DFT results

When TaCo2Ni [I-4m2, No. 119] (+4.5% shear strain between [100] and [001]) is calculated with rev-vdW-DF2, the density of states within about 0.2 eV of the Fermi level is 0.862 states/eV per atom, the mean Fermi velocity is 2.227 10⁵ m/s, the spin polarisation near the Fermi level is -48.04 % and the largest spin moment on one atom is 0.906 μB.

When MnFe2Co4Pt2 [P3m1, No. 156] (+2% biaxial strain in the (0001) plane) is calculated with GGA-PBEsol, the net magnetic moment is 1.71 μB per atom.

We ran MACE-MPA-0 (machine-learned potential) on BaZrPd2Sb2 [P-3m1, No. 164] and found that its formation energy is -0.87 eV per atom.

When YZnIn [P-6m2, No. 187] is calculated with PET-MAD-S 1.6 (machine-learned potential), the volume is 22.6 Å³ per atom.